DFT results

low-density amorphous InGaZnO₄ (5.53 g/cm³), O atom (bonded to 1 In, 1 Ga and 2 Zn; 3.13 Å from the defect) at an O vacancy (charge +2; the missing O was bonded to 3 In and 1 Zn; nearest metals In at 2.2 Å, In at 2.4 Å, In at 2.8 Å, In at 3.3 Å and Zn at 3.5 Å) | LAK on r2SCAN geometries (remark: such values missed their lab check; a learned potential made the glass; includes a lasting rearrangement of the glass) | oxygen-17 quadrupolar coupling C_Q 3.95 MHz